First-principles data

In4Al2PAs5 (P3m1) by GGA-PBEsol (remark: doubtful: the gap is so narrow that the bands may be inverted) => harmonic average of the effective mass of holes over crystal directions 0.071 m_e
orthorhombic ordered SnCl₁.₅Br₀.₅ (Cmcm, orthorhombic) by r2SCAN+rVV10 => harmonic average of the effective mass of holes over crystal directions 1.569 m_e
rhombohedral HfHgS₂ (R3̄m, rhombohedral) by r²SCAN (remark: doubtful: the gap is so narrow that the bands may be inverted) => harmonic average of the effective mass of holes over crystal directions 0.712 m_e
monoclinic Li₃BrICl (Cc, monoclinic) by r2SCAN+D3(BJ) (remark: doubtful) => harmonic average of the effective mass of holes over crystal directions 1.906 m_e
tetragonal MgTl₂SnS₄ (I4̄2m, tetragonal) by GGA-PBEsol => harmonic average of the effective mass of holes over crystal directions 0.507 m_e, Voigt–Reuss–Hill shear modulus 14.06 GPa, modulus of elasticity (Hill average) 36.86 GPa, elastic stiffness c11 53.02 GPa, elastic stiffness c12 16.22 GPa, elastic stiffness c13 17.33 GPa
Sr2ScSbO6 (I4/m) by TASK (remark: doubtful) => harmonic average of the effective mass of holes over crystal directions 1.800 m_e
tetragonal Ba₂ZrPbO₆ (I4/m, tetragonal) by r²SCAN (remark: doubtful) => harmonic average of the effective mass of holes over crystal directions 2.494 m_e
KNaHOCl (Pm) by r2SCAN+D3(BJ) (remark: doubtful) => harmonic average of the effective mass of holes over crystal directions 3.572 m_e
CsCuClBr (Cmcm) by GGA-PBEsol (remark: doubtful) => harmonic average of the effective mass of holes over crystal directions 2.846 m_e
tetragonal Sr₂TeH₂ (I4/mmm, tetragonal) by LDA => harmonic average of the effective mass of holes over crystal directions 0.621 m_e
PbZn3S4 (P-43m) by GGA-PBEsol => harmonic average of the effective mass of holes over crystal directions 0.817 m_e, elastic stiffness c11 78.73 GPa, elastic stiffness c12 54.96 GPa, elastic stiffness c44 -1.30 GPa
tetragonal RbKCdTe₂ (I4̄m2, tetragonal) by WC => harmonic average of the effective mass of holes over crystal directions 0.460 m_e
rhombohedral SnGeBi₂Te₅ (R3m, rhombohedral) by r2SCAN+rVV10 => harmonic average of the effective mass of holes over crystal directions 0.245 m_e
rhombohedral CaAl₂As₂ (R3̄m, rhombohedral) by vdW-DF3-opt2 (remark: doubtful: the gap is so narrow that the bands may be inverted) => harmonic average of the effective mass of holes over crystal directions 0.157 m_e
TeSnO4 (P213) by r²SCAN (remark: doubtful) => harmonic average of the effective mass of holes over crystal directions 3.007 m_e
orthorhombic ordered InP₀.₈As₀.₂ (Imm2, orthorhombic) by GGA-PBEsol => harmonic average of the effective mass of holes over crystal directions 0.078 m_e, Voigt–Reuss–Hill shear modulus 31.14 GPa, modulus of elasticity (Hill average) 80.43 GPa, Voigt-Reuss-Hill Poisson ratio ν_VRH 0.291, empirically predicted hardness H_V 4.703 GPa